* isolated Al adatom on Cu(110) under 3% biaxial tensile strain: transition-state theory on r²SCAN+rVV10 (remark: not checked against measurements; the adatom is metastable, as it's lower once it enters or rearranges the surface; only a scale, as the barrier is under 3 kT) per-path rate constant for hopping in the lowest-barrier direction at 400 °C 2e+11 s⁻¹